Calculated properties

Co2NiAl3 (P3m1), neutral Al vacancy (next to 6 Al, 3 Co and 3 Ni), 54-atom cell, from the pure elements
functional: r2SCAN meta-GGA
energy of formation: 1.72 eV

ordered Al0.25Ga0.75SbO4 (C2)
functional: r2SCAN meta-GGA
volume per atom: 10.5 Å³/atom

Mg5Ga4Al4 (I4/m)
functional: GGA-PBEsol
lowest optical phonon frequency at Γ (imaginary shown as negative): 69.58 cm⁻¹

CdHg5SeTe5 (P1), Te-site Cl (Cl_{Te}) (site 1 of 5), 1 out of 10
functional: r2SCAN meta-GGA
ΔE_sub: -0.40 eV

KNa2VSe4, film with its surfaces parallel to the (100) planes, slab thickness of about 11 Å, indexed in the ordered cell, Se atoms nearest the surface replaced with S
functional: DFT-LDA
EA: 4.45 eV

ZrCuAl2 (P4/mmm), neutral Zr-on-Cu antisite defect (Zr_{Cu}), 32-atom simulation cell
functional: r2SCAN meta-GGA
mean outward NN displacement Δr around the defect: 0.112 Å
maximum atomic displacement in the host lattice: 0.515 Å

Mg2Au9 (C2/m), (001) surface, 12.4 Å film
functional: WC
work function: 4.71 eV

Ca2GaAl (Cmcm), neutral H interstitial, 32-atom cell
functional: HISS
electronic density of states near the Fermi level (within about 0.4 eV): 0.412 states/eV per atom

Ca5As4P4 (C2/m), neutral Li interstitial defect (Li_{i}), 26-atom cell, μi = μi(pure element)
functional: DFT-LDA
remark: doubtful: it includes the strain energy of another functional's geometry
energy of formation: -0.05 eV

PtOF2 (Pca2_1), two-dimensional crystal, 2 monolayers
functional: HSE06+D3
electron effective mass m*: 1.30 m_e

Ti2SiWC4 (Cm)
functional: HSE06 hybrid DFT
electronic density of states near the Fermi level (within about 0.4 eV): 0.232 states/eV per atom

Hf2VPt(110) slab (P4/mmm), film thickness 4.6 Å
functional: vdW-DF2
remark: doubtful: it includes the strain energy of another functional's geometry
surface formation energy: 1.48 J m⁻²

Nb3CN2 (P-6m2), neutral C vacancy defect (Vac_{C}), 48-atom simulation cell
functional: GGA-PBEsol
electronic density of states near the Fermi level (within about 0.4 eV): 0.373 states/eV per atom

Ru4Rh5(100) slab (I4/mmm), film thickness 8.0 Å
functional: r2SCAN meta-GGA
work function: 4.37 eV

ordered Zr0.75Ti0.25S2, neutral Zr vacancy defect (Vac_{Zr}) in a sheet, 36-atom cell, μi = μi(pure element)
functional: r²SCAN+D3(BJ)-ATM
remark: doubtful: it includes the strain energy of another functional's geometry
energy of formation: 7.06 eV

B1 ZrN(001) slab, film thickness 9.1 Å
functional: optB86b-vdW
work function: 2.45 eV
experiment: ZrN (Fm-3m): work function = 3.9 eV